First-principles data

At the r2SCAN+U level, V2O3 (space group C2/c) shows a formation energy of -2.52 eV per atom. As measured, V2O3 (R-3c) has a formation enthalpy of -290 kcal/mol (298 K). According to r2SCAN meta-GGA, NaB12 (space group I-42m) has a formation energy of 0.05 eV per atom. At the r2SCAN meta-GGA level, Nd2BeO4 (space group P21/c) shows a formation energy of -3.44 eV per atom. At the r2SCAN+rVV10 level, ZnBe2Se3 (space group P3m1) shows a formation energy of -0.87 eV per atom. At the r2SCAN+rVV10 level, NbSI3 (space group C2) shows a formation energy of -0.64 eV per atom. According to HSE06+D3, Bi2OS2 (space group P4/nmm) has a formation energy of -0.71 eV per atom. According to DFT (PBEsol), YCo2Si2 (space group I4/mmm) has a formation energy of -0.90 eV per atom. At the r2SCAN+U+rVV10 level, NiGaAlO4 (space group P4122) shows a formation energy of -2.40 eV per atom.